First-principles data

When PdAuSn8 [C222] is calculated with WC (remark: doubtful: it includes the strain energy of another functional's geometry), the E_form is -0.18 eV per atom.

When NiZnMn4O8 [C2/m] is calculated with PBE+U, the largest single-site spin moment (m_max) is 3.930 μB.

When InNaO [P4/mmm] is calculated with DFT-PBE, the atomic volume is 17.7 Å^3/atom.

When BiFeO3 [R3m] is calculated with DFT-PBEsol, the lattice parameter a is 5.438 angstrom, the unit-cell parameter c is 6.898 angstrom, the density is 8.823 g cm⁻³, the average nearest-neighbour interatomic distance is 1.989 angstrom, the shortest Bi nearest-neighbour distance is 2.270 angstrom and the largest Bi–ligand distance in the first coordination shell is 2.270 angstrom. Experimentally, BiFeO3 (R3c) has a density of 8.37 g/cm³.